Task: estimate the r²SCAN with HSE06 band edges result for sodium incorporated on the boron sublattice in c-boron monophosphide (remark: a charge may not be stable).
Answer: maximum stable charge state 2 e and lowest stable charge state -2 e

Q: What does r²SCAN with HSE06 band edges give for indium incorporated on the tellurium sublattice in paratellurite (tellurium(IV) oxide) (remark: the host's gap may be too narrow; the carriers probably lie mostly on the host's atoms)?
A: The (-1/-3) defect level above the top of the valence band is 3.18 eV and the (-1/-3) defect level below the bottom of the conduction band is 0.98 eV.

Task: estimate the r²SCAN+rVV10 result for MoCl5 adsorbed on a full inhibitor layer of CF3COOH (bound by CF3COOH → C2OF3* + O* + ½ H2; 3.9 per nm²), less one molecule per cell, on Mo (110), bare (surface cell area 1.54 nm²) (remark: not checked against measurements; the inhibitors move aside, over an unknown barrier).
Answer: E_ads of the molecule (negative = bound) -2.51 eV

Q: What does one-shot HSE06 on r²SCAN+rVV10 orbitals and geometries give for a free-standing (111) film of 5 cation layers cut from monoclinic (P21/c) HfO2 (at +3% biaxial strain, bare) (remark: not checked against measurements; the k-mesh can miss a band edge)?
A: The ionization energy averaged over both surfaces is 7.82 eV, the electron affinity averaged over both surfaces is 2.07 eV and the computed E_gap (counting any surface states) is 5.75 eV.